## CsNaGa2Te4 in C222
HSEsol results
theoretical energy band gap: 0.97 eV